| Crystal | Symmetry | System | Functional | Remark | Result |
|---|---|---|---|---|---|
| VO₂ | - | (100) film, thickness: approx. 11 Å | LDA | - | electronic DOS in a window of about ±0.2 eV centered on the Fermi energy 0.645 states/eV per atom |
| VMoS₂Se₂ | P-6m2 | - | LDA | - | electronic DOS in a window of about ±0.4 eV centered on the Fermi energy 0.451 states/eV per atom; spin polarization near the Fermi level -7.23 %; highest spin magnetic moment among all atomic sites 0.269 Bohr magnetons |
| Ti₂HfSi₃O₁₂ | P1 | - | GGA-PBEsol | - | formation energy -3.0 eV per atom |
| CoZn₂Cd₂MgO₆ | Cm | - | GGA-PBEsol | doubtful: it includes the strain energy of another functional's geometry | mixing energy relative to MgCd₂Zn₃O₆ and MgCd₂Co₃O₆ in the Cm structure 3.232 meV per atom |